Simulation summary

## RhPSe [P213, cubic]
r2SCAN results
calculated bandgap: 1.38 eV

## SrNiF6 [R-3m], (11-20) surface, 10.7 Å film
HISS results
calculated bandgap: 4.61 eV

## Pd5NiGeSi2 [Amm2, orthorhombic]
HSE06 results
calculated bandgap: 0.00 eV

## W8Mo [I4/mmm], (110) surface, 6.7 Å film
HSE06 results
calculated bandgap: 0.00 eV

## LaCoPb2Si [Fmm2, orthorhombic]
r2SCAN results
calculated bandgap: 0.00 eV

## SrAu3Sn3(001) [Pmmn, orthorhombic], 9.5 Å film
HSEsol results
calculated bandgap: 0.00 eV

## Hf6ZnSn2, slab cut parallel to the (10-10) plane, about 13 Å thick (on the ordered crystal's own axes)
LDA results
calculated bandgap: 0.00 eV

## GeSi8C [Cm]
HSE06 results
calculated bandgap: 0.00 eV

## Mg2CdHgSe4 [Cm, monoclinic]
N12 results
calculated bandgap: 1.03 eV

## LaPt2Ge(100) [Pnma, orthorhombic], 7.6 Å film
HSE06 results
calculated bandgap: 0.00 eV

## Pd4CuSn(010) [C2/m, monoclinic], 17.2 Å film
HSE06 results
calculated bandgap: 0.00 eV

## Sr2NiCu3Si2(11-20) [P3m1, trigonal], 6.1 Å film
HSE03 results
calculated bandgap: 0.00 eV

## Pd3NiSb8 [R-3], (0001) surface, 3.7 Å film
r2SCAN results
calculated bandgap: 0.00 eV

## Mg2In2La2PtLi [P1, triclinic]
PBEsol results
calculated bandgap: 0.00 eV

## Ca2Cu2PAs [P-6m2, hexagonal]
N12-SX results
calculated bandgap: 0.33 eV

## Zr4CSb2As [P-3m1, trigonal]
PBEsol results
calculated bandgap: 0.00 eV

## Ca2PdH4 [I4/mmm], (100) surface, 3.5 Å film
r2SCAN results
calculated bandgap: 1.50 eV

## Rh5NiIn6(001) [P2/m, monoclinic], 13.7 Å film
HSEsol results
calculated bandgap: 0.00 eV

## TiMo6(100) [Fmmm, orthorhombic], 7.8 Å film
HSEsol results
calculated bandgap: 0.00 eV

## EuCrO3(001) [Pnma, orthorhombic], 8.0 Å film
HSE06 results
remark: not the ground state; doubtful: a label or description may not fit the structure that was computed
calculated bandgap: 0.91 eV

## AuAsTe [C2/m, monoclinic]
HSE12 results
calculated bandgap: 0.00 eV

## Ir4Co5(100) [I4/mmm, tetragonal], 7.7 Å film
HISS results
calculated bandgap: 0.00 eV

## Y5PtAu4 [P4/mmm, tetragonal]
r2SCAN+SOC results
calculated bandgap: 0.00 eV

## MgCd2Zn2Se5(11-20) [R3m, rhombohedral], 6.2 Å film
HSE06 results
calculated bandgap: 2.70 eV

## SrMg6In2 [P4/mmm, tetragonal]
r2SCAN+SOC results
calculated bandgap: 0.00 eV

## CaMgO2, (010) film, about 9 Å thick
PBEsol results
calculated bandgap: 3.18 eV

## Mg2SeCl2 [P-3m1, trigonal]
HSE06+D3(BJ) results
calculated bandgap: 3.99 eV

## TaMoS3Te [P2/m, monoclinic], isolated sheet, 1 layer
HSE06 results
calculated bandgap: 0.00 eV

## In4AlAs3Sb2(010) [Cm, monoclinic], 8.7 Å film
HSE06 results
calculated bandgap: 1.54 eV

## Mn2NiAl3(101) [P4/mmm, tetragonal], 8.0 Å film
HSE06 results
calculated bandgap: 0.00 eV

## SrPdSb [P63/mmc], (11-20) surface, 4.5 Å film
HISS results
calculated bandgap: 0.00 eV

## CsMgTlCl6(11-20) [P312, trigonal], 13.3 Å film
HISS+SOC results
calculated bandgap: 3.76 eV